Calculated properties

Compound  Symmetry  Case  Method  Remark  Result
Si-terminated MoSi<sub>2</sub>(10-11) slab (hexagonal bulk structure) with CH<sub>3</sub>I adsorbed  -  -  detailed balance with unit sticking on r²SCAN+rVV10//rev-vdW-DF2  the same calculation in rev-vdW-DF2 missed its lab check on binding energies  log10 k<sub>des</sub>(200 °C) in s⁻¹ 9.9; log10 k<sub>des</sub>(300 °C) in s⁻¹ 10.7; log10 k<sub>des</sub>(400 °C) in s⁻¹ 11.2
clean molybdenum (110) surface  -  reaction Ru(EtCp)2 → C14H17Ru* + H* (by C-H scission; Ru(EtCp)2 = bis(ethylcyclopentadienyl)ruthenium) at a full inhibitor layer of acetylacetone (enol) (bound by Hacac → C5H7O2* + ½ H2; 3.3 per nm²), 1.54 nm² surface unit cell, gas-phase pressure of 10 Pa  transition-state theory on r²SCAN+rVV10  not checked against measurements; with estimated vibrations  Arrhenius activation energy for reaction from the adsorbed state (250 °C) 2.33 eV; log10 of the frequency factor for reaction of the adsorbed molecule in s⁻¹ at 250 °C 12.9; log10[k(250 °C)/s⁻¹] for the adsorbed precursor state reacting -9.5; log10(k<sub>rev</sub>/s⁻¹) at 250 °C 4.6; lg of the reactive collision probability at the surface at 250 °C -22.3
solid Zr(C14H24N)(C7H7) (C14H24N has SMILES Cc1c(C(C)(C)C)[n-]c(C(C)(C)C)c1C, C7H7 has SMILES C1=CC=C[CH-]C=C1)  -  crystal type: molecular, space group: P212121, formula units per primitive cell: 4  r²SCAN+rVV10//rev-vdW-DF2  the same calculation in rev-vdW-DF2 missed its lab check on differences between like compounds  vibrationless sublimation energy Δ<sub>sub</sub>E at 0 K 132.1 kJ mol⁻¹; molar enthalpy of sublimation at T = 298 K, taken as the electronic sublimation energy minus 2RT 127.2 kJ mol⁻¹
trigonally bonded (sp²) a-BN  -  reaction B-N + HF → B-F + H-N of one molecule with one B-N bond, attack at the B of one BN3 unit, 1.46 Å bond taken as typical, leaving N shared by 3 B at 121° and 129° to this bond  r²SCAN+rVV10  the glass is a bond-switching model  ΔZPE of the pre-reaction complex (vs. free molecule + bare glass) 0.06 eV; ΔZPE‡ relative to the separated gas molecule and glass host -0.02 eV; ΔE<sub>ZPE</sub> for the reaction (starting from the free gas and the empty glass) 0.16 eV
aqueous conversion of [WO2Cl(OH)2(H2O)]⁻ (distorted octahedral, singlet) to [WO3Cl]⁻ (tetrahedral, singlet)  -  stoichiometry completed with H₂O(l)  r²SCAN-D4/SMD//B3LYP-D4 with no outer waters  not checked against measurements  standard Gibbs free energy change at 25 °C 11.0 kJ mol⁻¹
Ir(111), with a quarter layer of O in fcc hollows (2×2)  -  C atom (in CO; bonded to O, and to 3 Ir of the surface) of reacted Mo(CO)6 (split into C5MoO5 (on Ir and O) and CO (on Ir)), coverage 0.98 per nm²  RPBE ΔSCF on r²SCAN+rVV10 geometries  its lab check passed, but had no case like this; other products may be lower  C 1s binding energy (referenced to the Fermi level, calibrated to one measured line) 285.44 eV
HF-treated MoO<sub>3</sub>(010) (alpha phase, bare before treatment, 0.8 molecules adsorbed per nm²)  -  periodic surface cell, 1.29 nm² in area  HSE06//r²SCAN+rVV10  the slab may be too thin  modification-induced vacuum level shift, measured against the potential deep inside the slab -0.02 eV
(010) 180° domain wall in orthorhombic Pca21 Hf<sub>0.917</sub>La<sub>0.042</sub>Ta<sub>0.042</sub>O<sub>2</sub>  -  tetragonal pattern uninterrupted at the wall, in-register polar layers, 216-site random-alloy model, one configuration only  PBEsol on r²SCAN+rVV10 geometries  not checked against measurements; a layer may have turned towards the monoclinic phase  domain wall formation energy per unit area 338 mJ/m²
wurtzite AlN with In on 33.3% of the cation sites  -  (0001) film at -2% biaxial strain, one quasi-random Al32In16N48 cell  DFT-PBEsol  the same calculation in HSE06 missed its lab check  calculated VBM–CBM gap (counting any defect levels) 2.0 eV
amorphous SiO2 with 4.1 OH per nm²  -  band of the O-H stretch of hydrogen-bonded OH bonded to Si (the 2nd highest in wavenumber of 3 such; one mode per cell) at the reacting site after the step O-H* + Hf(NEtMe)4 → O-Hf(NEtMe)3* + HNEtMe, 1.5 nm² cell  rev-vdW-DF2  such values missed their lab check in r2SCAN+rVV10; one small patch, and a learned potential made the glass; the product may have lower forms  harmonic vibrational wavenumber ν̃ 3186 cm⁻¹
diamond cubic Si  Fd-3m  interstitial Ti, charge +2, spin 1, about C3v symmetry, nucleus: Si with 4 Si at 2.35 to 2.42 Å and 1 Ti at 2.81 Å, 2.81 Å from the atom with the most spin, mean of 3 alike  DFT-HSE06  the isotropic part lacks core polarization  ²⁹Si A-tensor principal component of least magnitude 1.22 MHz; intermediate-magnitude principal value of the ²⁹Si hyperfine tensor 1.43 MHz; largest-magnitude principal value of the ²⁹Si hyperfine tensor -14.0 MHz
amorphous Al<sub>2</sub>O<sub>3</sub> film surface with an areal OH density of 7.2/nm²  -  reaction O-[C2H6ClSi]* + MoCl5 → O-MoCl4* + [C2H6ClSi]Cl at a full inhibitor layer of dichlorodimethylsilane (bound by SiMe2Cl2 + H* → SiC2H6Cl* + HCl; 3.6 per nm²), 1.11 nm² surface unit cell, gas-phase pressure of 10 Pa  transition-state theory on r²SCAN+rVV10  not checked against measurements; from a constrained structure, not a true saddle; one patch of a glass that a learned potential made; the slab has a lower form; with estimated vibrations  Arrhenius activation energy for reaction from the adsorbed state (400 °C) 3.44 eV; log10 of the frequency factor for reaction of the adsorbed molecule in s⁻¹ at 400 °C 10.3; log10[k(400 °C)/s⁻¹] for the adsorbed precursor state reacting -15.5; lg of the reactive collision probability at the surface at 400 °C -29.3